According to r2SCAN ΔSCF on r2SCAN+rVV10 geometries, a surface Pt atom (bonded to 9 Pt, and to N and Ti of the adsorbate; 0.2 Å above the adsorbate-free surface's top heavy atom; one of 2 alike) beside the adsorbed product of the step Ti(NMe2)4 → Ti(NMe2)3* + NMe2* on clean Pt(111) (coverage 0.94 per nm²) (remark: its lab check passed, but had no case like this; the program warned about the relaxation's electronic state; the product may have lower forms) has a core-level Pt 4f7/2 binding energy (from the Fermi level, calibrated to one measured line) of 71.43 eV, a core-level Pt 4f7/2 binding-energy shift (relative to the substrate's own line) of 0.37 eV, an initial-state part of the Pt 4f7/2 shift (relative to the substrate's own line) of 0.25 eV and a final-state (screening) part of the Pt 4f7/2 shift (relative to the substrate's own line) of 0.12 eV. According to PBEsol ΔSCF on r2SCAN+rVV10 geometries, a Pt atom (bonded to 5 C, and to Si of the surface) of intact adsorbed Pt(MeCp)Me3 on bare Si(100), with buckled dimers (p(2×2)) (coverage 0.85 per nm²) (remark: its lab check passed, but had no case like this; partly dissociated, with a bond stretched by over 18%; its calibration, in a metal, may not carry over; at best metastable, as a reacted form is lower; less sure for a transition metal in a compound) has a core-level Pt 4f7/2 binding energy (from the vacuum level of the adsorbate-free surface, calibrated to one measured line) of 77.67 eV.